Computed values

According to MACE-MPA-0 (machine-learned potential), Zr2Si3C5 [I-4m2] has a bulk modulus of 176 GPa.

According to MACE-MPA-0 (machine-learned potential), Ta2NbRu6Pt3 [C2/m] has a bulk modulus of 295 GPa.